Simulation summary

Crystal; Space group; Theory; Shear modulus (Hill average) [GPa]; Young's modulus (Hill average) [GPa]; Elastic constant C11 [GPa]; Elastic constant C12 [GPa]; Elastic constant C13 [GPa]; Elastic constant C33 [GPa]
ZnAuLa2; P4/mmm; PET-OMat-S (machine-learned potential); 19.39; 51.65; 81.59; 44.86; 40.26; 57.18